{"formula": "ordered Hf0.5Zr0.5O2", "sg": "Cmmm", "xc": "DFT-r2SCAN", "total energy with respect to the P-4m2 structure [meV per atom]": 11.39}
{"formula": "ordered CdS0.5Se0.5", "sg": "P3m1", "xc": "PET-MAD-S 1.6 (machine-learned potential)", "total energy with respect to the P-4m2 structure [meV per atom]": -0.19}